{"formula": "the bcc Mo(110) / Ca-terminated CrB-type CaSi(010) junction", "case": "listed from the bottom up, matched at 15:6 surface cells, strained by up to 0.5%, each crystal's close-packed rows turned from the last one's by 19°", "xc": "DFT-r2SCAN", "remark": "this method missed its lab check; an idealized interface; a lower structure may exist", "work of adhesion of CaSi on Mo [J/m²]": 1.53}
{"formula": "CNC(CH3)NC(ads) → CNC(CH2)NC(ads) + H(ads) on the Rh(111) surface", "xc": "harmonic transition-state theory on r2SCAN+rVV10//rev-vdW-DF2", "remark": "the same calculation in rev-vdW-DF2 missed its lab check on barriers; the slab's lower magnetic state isn't used", "log10(k_f/s⁻¹) at 200 °C": -2.4, "log10(k_f/s⁻¹) at 300 °C": 0.1, "log10(k_f/s⁻¹) at 400 °C": 1.9, "300 °C reverse rate constant per site at unit coverages, log10(k/s⁻¹)": 6.0}
{"formula": "O vacancy in the vicinity of the a-InGaZnO4/a-SiO2 interface (model no. 2)", "case": "0.5 Å into the amorphous SiO2 from interface 2", "xc": "HISS", "remark": "one site in one model; shallow levels aren't counted; includes a wider rearrangement of the stack", "thermodynamically stable charge state with E_F at the valence band maximum of amorphous InGaZnO4 [e]": 2, "equilibrium charge state at E_F = E_C in a-InGaZnO4 [e]": 0.00}
{"formula": "coincidence interface of tetragonal MoSi2(110) with β-Si3N4(0001)", "case": "matched at 3:1 surface cells, rotated by 29.9°, Si3N4 strained by 3.1% and 2.8%", "xc": "DFT-r2SCAN", "remark": "this method missed its lab check; an idealized interface; a lower structure may exist", "thermodynamic work of adhesion [J/m²]": 2.25, "separation energy of the interface, with interfacial atoms staying on their original sides [J/m²]": 2.25}
{"formula": "intermediate in the aqueous cleavage of the In-N bond of [In(OH)3-NH2]⁻ (a cluster model of InN in an alkali) by H2O2 (keeping its O-O bond)", "case": "3 further explicit waters, etchant at 1 mol/L, a path on which the metal first binds the new group; at this point: with the bond whole and a new group other than water on the metal", "xc": "B3LYP-D4/C-PCM", "In–N_LG distance (LG: leaving group) [Å]": 2.296}
{"formula": "W substituting for one Co atom in the top layer of Co/Si-terminated CoSi2(110)", "xc": "r2SCAN+rVV10 on rescaled rev-vdW-DF2 geometries", "remark": "the same calculation in rev-vdW-DF2 missed its lab check on pure metals", "E_sub (W from W(s), Co to FM Co(s)) [eV]": 1.86}
{"formula": "InGaZnO4", "sg": "P2/m", "case": "F on O's site next to N on O's site, Ga and Zn ordered in rows, charge 0, C1 symmetry, atom: the defect's N, with 2 Ga and 2 Zn as neighbours", "xc": "DFT-r2SCAN", "largest principal self-force constant with all other atoms frozen [eV/Å²]": 25.8, "middle eigenvalue of the on-site force-constant matrix with all other atoms held fixed [eV/Å²]": 19.3, "on-site force constant along the softest direction (all other atoms fixed) [eV/Å²]": 13.1}
{"formula": "an isolated pair of neutral La and Hf atoms", "case": "lowest electronic state found, head-on collision, by centre-of-mass energy", "xc": "scalar-relativistic LDA", "remark": "not checked against measurements; lacks spin-orbit coupling, which matters here", "minimum interatomic separation R_min in a collision at 1 eV [Å]": 1.918, "minimum interatomic separation R_min in a collision at 3 eV [Å]": 1.853, "minimum interatomic separation R_min in a collision at 10 eV [Å]": 1.707, "minimum interatomic separation R_min in a collision at 30 eV [Å]": 1.507, "minimum interatomic separation R_min in a collision at 100 eV [Å]": 1.241}
{"formula": "clean Ru(0001)", "case": "reaction AcOH → OAc* + H* (by O-H scission; AcOH = acetic acid), 1.01 nm² cell", "xc": "r2SCAN+rVV10", "QTAIM charge of the reacting Ru atom at the transition state [e]": 0.06, "QTAIM charge of the reacting O atom at the transition state [e]": -1.15, "QTAIM charge of the reacting H atom at the transition state [e]": 0.24}
{"formula": "an isolated pair of neutral P and Ta atoms", "case": "lowest electronic state found, classical scattering by the repulsive part of the potential, by centre-of-mass energy", "xc": "scalar-relativistic LDA", "remark": "not checked against measurements", "diffusion cross-section Q⁽¹⁾ at E = 100 eV [Å²]": 3.91, "diffusion cross-section Q⁽¹⁾ at E = 300 eV [Å²]": 2.43, "diffusion cross-section Q⁽¹⁾ at E = 1000 eV [Å²]": 1.27, "diffusion cross-section Q⁽¹⁾ at E = 3000 eV [Å²]": 0.654}
{"formula": "amorphous In-Ga-Zn-O (In:Ga:Zn = 2:2:1)", "case": "O atom (bonded to 2 Ga and 1 Zn at 1.82 to 1.98 Å), defect-free, quenched sample 4", "xc": "r2SCAN with semicore states", "remark": "such values missed their lab check; a learned potential made the glass", "¹⁷O NMR quadrupolar coupling parameter C_Q [MHz]": 5.16}
{"formula": "dissociation of adsorbed Rh(C2H5)(CO)2 into adsorbed Rh(C2H4)(CO)2 and H on the Al/Rh-terminated RhAl(110) surface", "xc": "RPBE//rev-vdW-DF2", "remark": "this method puts whole depositions too far uphill", "reaction energy at infinite separation of the adsorbed species [eV]": -0.44}
{"formula": "a free-standing (110) film of 8 cation layers cut from polar orthorhombic (Pca21) Hf0.5Zr0.5O2", "case": "polar axis c, Hf and Zr in alternate planes, with 3 × (O replaced by NH) on each face per 37 Å² cell", "xc": "HSE06 on r2SCAN+rVV10 geometries", "remark": "not checked against measurements; sensitive to the arrangement of H; the k-mesh can miss a band edge", "E_vac − E_VBM averaged over both surfaces [eV]": 5.98, "E_ea averaged over the two sides [eV]": 1.43, "calculated energy band gap (counting any surface states) [eV]": 4.56}
{"formula": "interstitial hydrogen in amorphous indium gallium oxide (In:Ga = 3:1)", "case": "charge -1, with H bonded to In at 1.80 Å, In at 2.04 Å, and 2.54 Å from the nearest O", "xc": "DFT-r2SCAN", "remark": "a learned potential made the glass; this method's wavenumbers just missed their lab check", "top harmonic frequency among the H vibrations [cm⁻¹]": 1472, "Bader charge of H [e]": -0.38}
{"formula": "bilayer of α-In2Se3 (fourfold side down) on α-In2Se3 (fourfold side up) sliding from AcBbA BaAcB to AcBbA CbBaC stacking", "case": "sites lettered from the bottom, anions in capitals", "xc": "optB86b-vdW", "remark": "not checked against measurements", "lattice constant a (taken from the isolated layer and kept fixed) [Å]": 4.047}
{"formula": "entrance-channel complex of the protolysis IrF6(g) + HN(CH3)2(g) → Ir(N(CH3)2)F5(g) + HF(g)", "case": "quartet", "xc": "ωB97M-V//ωB97X-D3(BJ)", "remark": "not checked against measurements; strong spin-orbit coupling is left out", "H(298 K) − ΣH(free reactants, 298 K) [kJ mol⁻¹]": -163.4}
{"formula": "Sn adatom on a free-standing 1T-ZrS2 monolayer with a nearest-neighbour S divacancy across the layer, one vacancy in the top and one in the bottom face", "case": "where it lands, in a periodic sheet of 46 atoms", "xc": "HSE06+rVV10 on r2SCAN+rVV10 geometries", "remark": "the spin state depends on the k-mesh", "top filled electronic level, measured from the vacuum level on the side where the atom sits [eV]": -5.10, "E_LUMO − E_vac (atom side) [eV]": -4.77}
{"formula": "otherwise hydrogen-saturated 2×1 silicon (001) surface", "case": "band of the antisymmetric stretch of H bonded to two Si (one mode per cell) at the reacting site after the step Cl* + H* → HCl(g) (with both atoms from the first of two neighbouring top atoms that aren't dimerised (SiH-Cl and SiH-H); each site atom also has an outer H), 2.4 nm² cell", "xc": "r2SCAN+rVV10", "remark": "the product may have lower forms", "harmonic frequency [cm⁻¹]": 1585, "harmonic frequency with H replaced by D [cm⁻¹]": 1127}
{"formula": "C", "sg": "Fd-3m", "case": "Zn on C's site, charge -2, no free-carrier scattering, 1e20 defects/cm³", "xc": "PBEsol (partly with r2SCAN force constants) + T-matrix and Boltzmann transport", "remark": "the same calculation in r2SCAN missed its lab check on dopants that give free carriers; from a small supercell, whose images affect the defect strongly", "average phonon-defect scattering rate at 4 THz due to the mass difference only [ns⁻¹]": 1.2, "average phonon-defect scattering rate at 6 THz due to the mass difference only [ns⁻¹]": 10, "average phonon-defect scattering rate at 8 THz due to the mass difference only [ns⁻¹]": 83, "average phonon-defect scattering rate at 12 THz due to the mass difference only [ns⁻¹]": 250, "average phonon-defect scattering rate at 16 THz due to the mass difference only [ns⁻¹]": 75, "average phonon-defect scattering rate at 24 THz due to the mass difference only [ns⁻¹]": 78}
{"formula": "amorphous In-Ga-Zn-O (In:Ga:Zn = 3:2:1)", "case": "O atom (bonded to 2 In and 2 Zn; 3.02 Å from the defect) at an O vacancy holding two H (charge 0; as two H on metals; the missing O was bonded to 2 In, 1 Ga and 1 Zn; nearest metals Zn at 1.9 Å, Ga at 2.1 Å, In at 2.5 Å, In at 3.1 Å and In at 3.6 Å)", "xc": "LAK on r2SCAN geometries", "remark": "such values missed their lab check; a learned potential made the glass", "¹⁷O NMR quadrupolar coupling parameter C_Q [MHz]": 1.50}
{"formula": "4H-silicon carbide", "sg": "#186", "case": "defect pair of substitutional O on the C site and substitutional P on the Si site, 4H polytype, charge +2, spin 1/2, on the hexagonal site of C and the quasi-cubic site of Si, about Cs symmetry, nucleus: C with 1 P at 1.78 Å and 3 Si at 1.91 to 1.93 Å, 1.78 Å from the atom with the most spin, mean of 3 alike", "xc": "DD-PBE0 on HSE06 geometries", "carbon-13 contact hyperfine coupling [MHz]": 6.02, "¹³C anisotropic hyperfine parameter b (A∥ = a + 2b) [MHz]": 6.68, "integrated spin magnetization in the atom's Voronoi volume [electrons]": 0.061}
{"formula": "reaction AlH(iPr-amd)* → Al(iPr-amd)* + H* on Al/Ni-terminated NiAl(110)", "case": "iPr-amd: N,N'-diisopropylacetamidinate", "xc": "RPBE//rev-vdW-DF2", "remark": "this method puts whole depositions too far uphill", "reaction energy at infinite separation of the adsorbed species [eV]": -0.09}
{"formula": "gas-phase dissociative ionization e⁻ + Se(OEt)2 → Se(OEt)⁺ + OEt + 2 e⁻", "xc": "PBE0-D3(BJ)//ωB97X-D3(BJ)", "remark": "not checked against measurements; a structure keeps a stray imaginary mode", "minimum energy thermochemically required for the reaction at 0 K [eV]": 10.74}
{"formula": "single In atom on free-standing graphene with a six-atom vacancy (one ring removed) whose 6 edge atoms are substituted by N", "xc": "rev-vdW-DF2 on r2SCAN+rVV10 geometries", "remark": "the same calculation in r2SCAN+rVV10 missed its lab check", "adsorption energy at the most stable site, relative to the isolated atom (positive = bound) [eV]": 3.91, "penetration transition-state energy vs. free atom [eV]": -3.61, "ΔE at the most stable site, relative to an adatom on the defect-free sheet [eV]": -2.97, "E_TS for penetration vs. adatom on the pristine sheet [eV]": -2.67}